Computed values

[r2SCAN+D3(BJ)] Hf2TiO5 (Cmc2_1, No. 36): net spin moment = 0.25 μB/atom
[HSE06 hybrid DFT] FrAgSnCl2F4 (C2, No. 5), +0.8% (001) biaxial strain: cell volume per atom = 26.9 Å^3/atom
[AM05] V2CoNiSi2 (P-4m2, No. 115), -0.5% (001) biaxial strain: mean density of states in a window of roughly ±0.2 eV centred on EF = 1.069 states/eV per atom, maximum local spin moment = 0.000 μB
[r2SCAN-L] Sr3In3Ge2TaO14 (P321, No. 150): electron effective mass m* = 0.42 m_e
[SCAN+rVV10] TaSn2PtS8 (P2/m, No. 10) (remark: doubtful: it includes the strain energy of another functional's geometry): ΔEf = -0.61 eV/atom
[SCAN+rVV10] BaPrAlO4 (I4mm, No. 107): net spin moment = 0.29 μB/atom
[LAK] Cs2ScI5 (P4/mmm, No. 123), [001] axis strained uniaxially by -0.75% (remark: doubtful): electron effective mass m* = 2.65 m_e
[GAM] Ti4N (Cmce, No. 64): mean density of states in a window of roughly ±0.2 eV centred on EF = 0.662 states/eV per atom